Simulation summary

Compound & Space group & Method & Heat of formation [eV per atom] \\
\hline
Cu$_{15}$O$_8$ & C2/m, #12 & r²SCAN+U+rVV10 & -0.54 \\